First-principles data

According to PBEsol ΔSCF on r2SCAN geometries, a Ti atom (bonded to 1 H at 1.97 Å and 5 N at 2.02 to 2.17 Å; bonded to the added H; 4.1 Å into the electrode from the electrode's outer plane) at interstitial H (2.7 Å into the electrode from the electrode's outer plane) in a stack of monoclinic HfO2(010) between TiN(001) electrodes with 3.7 more O per nm² (remark: atoms' shifts narrowly missed their lab check; one small model of the interface) has a core-level Ti 2p3/2 binding energy (from the Fermi level, calibrated to one measured line) of 455.26 eV, a core-level Ti 2p binding-energy shift (relative to the mean line inside the electrode without the defect) of -0.17 eV, an initial-state part of the Ti 2p shift (relative to the mean line inside the electrode without the defect) of -0.18 eV and a final-state (screening) part of the Ti 2p shift (relative to the mean line inside the electrode without the defect) of 0.01 eV.

According to HSE06 on r2SCAN+rVV10 geometries, the O vacancy paired with La replacing Hf at a head-to-tail 90° domain wall parallel to (011) in the ferroelectric o-phase (Pca21) of Hf<sub>0.5</sub>Zr<sub>0.5</sub>O<sub>2</sub> (a twin that exchanges b and c, by the operation (a,c,b), cations ordered in planes that alternate along a, charge +1, defect at (0, 0, 0) and (0.25, -0.25, -0.25) of the non-polar parent's cell, 3-fold O site, one defect per 75 Å² of wall) (remark: not checked against measurements; the periodic cell distorts the wall's potential step; the wall slides freely from some places; uncorrected for its images' field, which can attract the wall) has a binding energy to the wall (positive if they attract) of 0.566 eV.

At the HSE06 on r2SCAN geometries level, an O atom (bonded to 3 In and 1 Ga at 1.84 to 2.53 Å) in amorphous In-Ga-Zn-O (In:Ga:Zn = 2:1:1) (defect-free, melt-quenched sample 6) (remark: such values missed their lab check; a learned potential made the glass) shows a quadrupole coupling C_Q of ¹⁷O of 3.66 MHz.

At the ωB97M-V without VV10//ωB97X-D3(BJ) level, gaseous SiHFClI (name: chlorofluoroiodosilane) (remark: not checked against measurements) shows a mean static electronic polarizability of 10.7 Å³.

At the CCSD(T)//ωB97X-D3(BJ) level, the gas-phase dissociative ionization e⁻ + GaHMe2 → GaHMe⁺ + CH3 + 2 e⁻ (remark: not checked against measurements) shows a thermochemical threshold energy at 0 K of 9.69 eV.

At the PBE0-D3(BJ)//ωB97X-D3(BJ) level, the reactant complex of the gas-phase protolysis Ru(EtCp)(dmpd) + HCl → Ru(EtCp)Cl + Hdmpd (singlet; Hdmpd: 2,4-dimethyl-1,3-pentadiene, dmpd: 2,4-dimethylpentadienyl) (remark: not checked against measurements) shows an enthalpy at 298 K relative to the separated reactants of -36.1 kJ/mol.

At the optB88-vdW//rev-vdW-DF2 level, the F-transfer step from adsorbed RuOF to the Ru(0001) surface, RuOF* → RuO* + F* (remark: the same calculation in rev-vdW-DF2 missed its lab check) shows an activation barrier from the adsorbed reactant of 0.82 eV.

According to ωB97X-D3(BJ), gaseous OsO3⁻ (doublet, anion of: osmium trioxide) has a zero-point energy of 0.213 eV.

According to ωB97X-D3(BJ), gaseous Hf(NH2)⁺ (singlet, cation of: amidohafnium) has a harmonic wavenumber (mode 1 of 6 in ascending order) of 442 cm-1, a harmonic wavenumber (mode 2 of 6 in ascending order) of 622 cm-1, a harmonic wavenumber (mode 3 of 6 in ascending order) of 743 cm-1, a harmonic wavenumber (mode 4 of 6 in ascending order) of 1517 cm-1, a harmonic wavenumber (mode 5 of 6 in ascending order) of 3497 cm-1 and a harmonic wavenumber (mode 6 of 6 in ascending order) of 3585 cm-1.

At the rev-vdW-DF2 level, an ordered monolayer of the phosphonic acid C12H27O3P (R-PO(OH)2 → RPO3H* + ½ H2, R = dodecyl) on Au(111) (clean surface) (3.92 molecules/nm², 2 per cell) (remark: this kind of calculation missed its lab check; without the herringbone reconstruction) shows a monolayer thickness (from the uncoated surface's top atom to the molecules', not counting H) of 13.9 Å.

According to r2SCAN + Landauer transport, the hcp Ru(0001) / B20 CoSi(001) junction (sequence from the lowest layer up, 15:5 near-coincidence of surface cells, strains within 1.2%, 3° rotation between one crystal's close-packed rows and the next's) (remark: this method missed its lab check on sharp joins of pure metals; an idealized interface; sensitive to the cell, as the crystal has few channels) has a specific resistance of 26.1 fΩ m², a mean electron reflection probability (incident from the lower Ru) of 98.3 %, a mean electron reflection probability (incident from the upper CoSi) of 55.0 % and a Landauer conductance per area of 0.02938 ×10¹⁵ S/m².

According to harmonic transition-state theory on RPBE//rev-vdW-DF2, the reaction Ti(CH<sub>3</sub>)Cl<sub>3</sub>* + SiH<sub>3</sub>* → Ti(CH<sub>3</sub>)Cl<sub>2</sub>* + SiH<sub>3</sub>Cl* on the Si-terminated C54-TiSi<sub>2</sub>(111) surface has a log10 of the forward rate constant in s⁻¹ (200 °C, per site at unit coverages) of -1.8, a log10 of the forward rate constant in s⁻¹ (300 °C, per site at unit coverages) of 0.8 and a log10 of the forward rate constant in s⁻¹ (400 °C, per site at unit coverages) of 2.6.

At the HSE06 on r2SCAN+rVV10 geometries level, wurtzite AlN with 16.7% Ca and 16.7% Ti on the cation sublattice (σ = 0, Al<sub>32</sub>Ca<sub>8</sub>Ti<sub>8</sub>N<sub>48</sub> SQS (one configuration), homogeneous P reversal, wurtzite → h-BN-like → inverted wurtzite) shows a calculated band gap (at the transition state) of 1.57 eV.

At the rev-vdW-DF2 level, the reaction SiClCH2CHCH2* → CH2CHCH2* + SiCl* on Si-terminated IrSi(011) (axes b < a < c) (remark: this method missed its lab check; no saddle was found on the path) shows an energy of the proposed path's top above the adsorbed reactant of 0.94 eV.

According to r2SCAN+rVV10 on rev-vdW-DF2 geometries, an ordered monolayer of the aminosilane C15H35NSi (O-H* + R-SiMe2(NMe2) → O-SiMe2R* + HNMe2, R = undecyl) on β-Si<sub>3</sub>N<sub>4</sub>(0001) surface bearing 6.0 OH and 6.0 NH per square nanometer (2 molecules/nm², 1 per cell) (remark: this kind of calculation missed its lab check; such changes were mostly too negative) has a change in work function on coating (the step in the vacuum level, with no band bending) of -1.01 eV.

According to rev-vdW-DF2, the elementary step CH<sub>3</sub>CC* → CH<sub>2</sub>CC* + H* at the Al/Co-terminated (110) surface of CoAl has a C-H distance in the transition state (breaking bond) of 1.59 Å, a magnitude of the transition state's imaginary frequency (rigid slab) of 997 cm-1, a net Bader charge on the adsorbate in the transition state of -1.16 e and a zero-point correction to the forward barrier of -0.18 eV.

According to rev-vdW-DF2, the reaction C6H6* → cyclo[CCHCHCHCHCH]* + H* on Al-terminated γ-TiAl(110) (remark: not checked against measurements) has a reaction energy (each species adsorbed separately) of 0.20 eV.

At the r²SCAN level, Al-site Si at the commensurate Al<sub>3</sub>Sc(111)/TaN(0001) heterointerface, with TaN in the WC structure type and N-terminated (solute at the most compressed of the Al sites, 0.87 nm² of interface per solute, matching 1:4 surface unit cells, rotated 0°, TaN at -1.6% and -1.6% strain) (remark: not checked against measurements; an idealized interface, with no sites tried inside the TaN) shows a segregation energy from a substitutional site in bulk Al3Sc (negative if bound) of 1.27 eV.

At the DD-PBE0 level, substitutional F on the O site in amorphous Ga-Zn-O (Ga:Zn = 1:2) (fourfold oxygen site, Zn–O bonds of 1.90, 1.92, 1.95 and 2.04 Å before substitution, ε<sub>F</sub> at the CBM, ½F<sub>2</sub> and ½O<sub>2</sub> as references) (remark: a learned potential made the glass; not checked against measurements; one site in one model) shows a formation energy (charge +1) of -0.16 eV.

According to r2SCAN+rVV10//PBE0-D3(BJ), the gas-phase reaction SiBrCl3 → SiBrCl2 + Cl (remark: not checked against measurements) has a reaction enthalpy at 298 K of 437.8 kJ/mol.

According to rev-vdW-DF2, Ni(CO)<sub>4</sub>* + O* → Ni(CO)<sub>3</sub>* + CO<sub>2</sub>* on Ni(111) (remark: this method missed its lab check; the barrier may be far too high, as the path may not begin at the reactant's lowest pose; only an estimate, as no saddle converged; a reactant or product has no intact minimum) has an activation barrier from the separately adsorbed reactants of 0.96 eV.

At the ωB97M-V//ωB97X-D3(BJ) level, the gas-phase dissociative ionization e⁻ + GeH3(OSiMe3) → GeH2(OSiMe3) + H⁺ + 2 e⁻ (remark: not checked against measurements) shows a thermochemical threshold energy at 0 K of 16.94 eV.

According to HSE, cobalt at an interstitial site in baddeleyite-type HfO<sub>2</sub> (μ<sub>tot</sub>(q = -1) = 0 μB, μ<sub>tot</sub>(q = -2) = 1 μB) (remark: a lower electronic state was found; one charge is never the lowest (negative U); one vibration describes it poorly; such values missed their lab check) has a Huang Rhys factor (charge -1, from the geometry of charge -2) of 78, an effective phonon energy (charge -1, along the -1/-2 configuration coordinate) of 40 meV and an effective phonon energy (charge -2, along the -1/-2 configuration coordinate) of 26 meV.

According to LDA on r2SCAN+rVV10 geometries, a shorted capacitor of wurtzite AlN (0001) between Mo(110) electrodes (8 cation planes thick, bcc Mo strained to fit the film, abrupt single-domain model) (remark: the same calculation in r2SCAN+rVV10 missed its lab check; includes any change in the interface's bonding) has a change in the electron barrier on polarization switching (pointing away from the electrode minus toward it) of -0.58 eV.

According to PBE0-D3(BJ)//ωB97X-D3(BJ), the electron-induced heterolytic cleavage BF(NH<sub>2</sub>) → B(NH<sub>2</sub>)⁺ + F⁻ in the gas phase (remark: not checked against measurements) has a thermochemical threshold energy at 0 K of 11.32 eV.

At the ωB97M-V/SMD//B3LYP-D4 with no outer waters level, the aqueous conversion of [Mn(C2H4NO2)(H2O)4]⁺ (octahedral, sextet, ligand bound by 1 amine N and 1 carboxyl O) to [Mn(C2H4NO2)(H2O)5]⁺ (capped trigonal prismatic, sextet, ligand bound by 1 amine N and 1 carboxyl O) (balanced by liquid water; ligand, in any protonation state: glycinate) (remark: not checked against measurements) shows a standard Gibbs energy change at 25 °C of 18.6 kJ/mol.

According to r2SCAN+rVV10 on r2SCAN geometries, the recoil ejection of Mo from the surface of bare Mo(211) (kick along the outward normal to the Mo atom, which has 8 Mo-Mo bonds to the surface and is outermost, 0.97 nm² cell at 0 K) (remark: the same calculation in r2SCAN missed its lab check on differences between elements' cohesive energies) has a frozen-atom removal energy (to take neutral Mo far away with every atom frozen) of 7.21 eV.

According to PBEsol ΔSCF on r2SCAN+rVV10 geometries, an O atom (in C4H11O3Si; bonded to H and Si; donating an H bond to O) of the adsorbed product of the step O-Si(OEt)3* + H2O → O-Si(OH)(OEt)2* + EtOH (earlier: Si(OEt)4 binds at O-H and loses OEt as EtOH) on amorphous SiO2 with 4.1 OH per nm² (coverage 0.69 per nm²) (remark: its lab check passed, but had no case like this; one small patch, and a learned potential made the glass; the surface is metastable, as it has a lower form; the product may have lower forms) has a core-level O 1s binding energy (from the vacuum level of the adsorbate-free surface, calibrated to one measured line) of 537.93 eV and a core-level O 1s binding-energy shift (relative to the substrate's own line) of -0.23 eV.

According to HSE, a technetium-for-silicon substitution in zinc blende SiGe (ordered compound, not a random alloy, M<sub>tot</sub>(q = +1) = 2 μB, M<sub>tot</sub>(q = 0) = 1 μB) (remark: such energies were too low in their lab check) has a vertical emission energy if radiative (electron capture at charge +1) of 0.99 eV and a vertical photoionization energy (hole release from charge +1) of 0.10 eV.

According to r²SCAN, an O atom (bonded to 2 In, 1 Ga and 2 Zn; to 2 In, 1 Ga and 1 Zn without the defect; 2.43 Å from the defect) at an O vacancy (charge +2; the missing O was bonded to 1 In, 1 Ga and 2 Zn; nearest metals Zn at 2.1 Å, Zn at 2.2 Å, Ga at 2.2 Å, In at 2.3 Å and Ga at 2.9 Å) in amorphous InGaZnO<sub>4</sub> generated with a cooling rate of 3 K/ps (remark: not checked against measurements; a learned potential made the glass; without the cell's charged background, about 0.2 eV higher per unit of positive charge; with the core hole its sign may differ) has an initial-state O 1s binding-energy shift (relative to its element's mean in the defect-free film) of 0.28 eV and an initial-state O 1s binding-energy shift (relative to the same atom without the defect) of 0.27 eV.

At the r²SCAN level, a Ta atom (bonded to 5 N at 2.17 to 2.50 Å and 1 O at 2.27 Å; in the electrode's outer plane) in a stack of TaN(001)/m-HfO<sub>2</sub>(001)/TaN(001) MIM structure (remark: one small model of the interface; the stack has a lower, rebuilt form) shows a Bader charge of Ta (ground state) of 1.84 e.

At the LAK on r2SCAN geometries level, a Ga atom (bonded to 4 O; 3.24 Å from the defect) at interstitial H (charge -1; as H on metal; nearest metals In at 1.9 Å, In at 2.0 Å, In at 2.2 Å, Zn at 2.9 Å and Ga at 3.2 Å) in amorphous In-Ga-Zn-O (In:Ga:Zn = 2:2:1) (remark: such values missed their lab check; a learned potential made the glass; usually not the lowest form at this charge) shows a quadrupole coupling C_Q of ⁷¹Ga of 16.1 MHz.